Calculated properties

## CaLa2In (P4/mmm), neutral Ca vacancy, 32-atom cell
r2SCAN results
average outward relaxation of the first-neighbor shell around the defect: -0.179 Å
largest host-atom relaxation distance: 0.382 Å

## Bi2In3Ba(110) slab (C2/m), 5.3 Å film
PBEsol results
electronic density of states near the Fermi level (within about 0.2 eV): 0.367 states/eV per atom

## Nb3TaSc4O16 (C2)
PBEsol results
atomic volume: 11.6 A^3/atom

## Mg2SeTe(110) slab (I-42d), 4.4 Å film
HSE06 results
EA: 2.89 eV

## NbTaTi(100) slab (I4mm), 4.9 Å film
PBEsol results
γ_surf: 2.23 J/m²

## MnNiSn (F-43m)
PBEsol results
electronic density of states near the Fermi level (within about 0.4 eV): 0.598 states/eV per atom
spin polarization near EF: 10.70 %
largest on-site spin moment: 3.244 μB

## IrRu7Si8 (Fmmm), neutral Si-site vacancy (next to 2 Ir and 6 Ru), 32-atom cell, from the pure elements
PET-OMat-S (machine-learned potential) results
E_f: 0.01 eV

## Al5InN5P (P3m1), neutral P on the Al site (site 5 of 5), 48-atom cell, from the pure elements
r2SCAN+D3(BJ) results
E_f: 5.25 eV

## Al3Ag3Co(11-20) slab (R3m), 5.7 Å film
r2SCAN results
largest on-site spin moment: 1.865 μB

## L10 NiFe (P4/mmm), Ag substituting for Fe, 1 in 16
r2SCAN results
lattice parameter a: 2.531 Å
lattice constant c: 3.540 Å
mean dopant-site bond length (CN = 12): 2.573 Å
atomic volume change ΔΩ/Ω0: 1.562 %

## FeF3 (I4_1/amd)
PBEsol results
largest on-site spin moment: 3.955 μB
measured: FeF3 (pyrochlore, Fd-3m): ordered moment = 3.32 μB (for Fe, neutron diffraction)

## HgLi4Hf (C2/m)
BEEF-vdW results
remark: doubtful: it relaxed to a cell whose proportions differ from the given one's by over 8%
electronic density of states near the Fermi level (within about 0.4 eV): 0.634 states/eV per atom

## CuNb2O6 (P-1), Au substituting for Cu, 1 in 4
HISS results
remark: not the ground state; doubtful
calculated widest band gap in the vicinity of the Fermi level: 2.924 eV
measured: CuNb2O6 (phase not stated): band gap = 1.9 eV (powder, p-type, solution combustion synthesis, calcined at 600 C)

## VCu3Se2Te2 (Cmm2), neutral vanadium on the Te site, 32-atom cell
r2SCAN+rVV10 results
cell spin magnetic moment: 5 μB
largest on-site spin moment: 3.069 μB

## Cs2NaMnH6 (P-3m1), (11-20) surface, 6.2 Å film
MS0 results
magnetic moment per atom: 0.20 μ_B/atom

## Ti4C2GeSn(11-20) slab (P-6m2), 6.2 Å film
HSE06 results
workfunction: 3.42 eV

## monoclinic LaTaO4 (P21/c), Sr substituting for La, 1 in 4
r2SCAN results
lattice parameter a: 7.633 Å
lattice parameter b: 5.644 Å
lattice constant c: 7.833 Å
mean dopant-site bond length (CN = 8): 2.613 Å
atomic volume change ΔΩ/Ω0: 0.634 %

## InAg3La3 (P-1), Au replacing Ag (next to 1 Ag, 1 In and 7 La), 1 in 12
PBEsol results
electronic density of states near the Fermi level (within about 0.4 eV): 1.077 states/eV per atom

## CuMgAs (P3m1), neutral As-site vacancy (next to 6 Cu and 1 Mg), 54-atom cell
PBEsol results
remark: doubtful: the average over energy may be far from the value at the Fermi level itself, and can even change the other way
electronic density of states near the Fermi level (within about 0.4 eV): 0.146 states/eV per atom

## Mg5P8 (C2/m), Na replacing Mg (site 3 of 3), 1 in 20
r2SCAN results
lattice parameter a: 6.448 Å
lattice parameter b: 11.11 Å
lattice constant c: 7.064 Å
mean dopant-site bond length (CN = 6): 2.882 Å
atomic volume change ΔΩ/Ω0: 1.014 %

## Zn2La2AsSbO2 (P4mm)
PBEsol results
bulk modulus B0: 71 GPa

## In3SbSe2 (I4/mmm), neutral In on the Se site, 30-atom cell, from the pure elements
MACE-MPA-0 (machine-learned potential) results
E_f: 1.08 eV

## Ba2LaCu5S6 (C2/m), Sb substituting for S (3-fold site), 1 in 12
HSE06 results
calculated widest band gap in the vicinity of the Fermi level: 1.074 eV
calculated gap between the highest occupied and lowest unoccupied levels: 0.000 eV

## RhCaP(110) slab (I4_1md), 10.2 Å film
HSE06 results
workfunction: 3.76 eV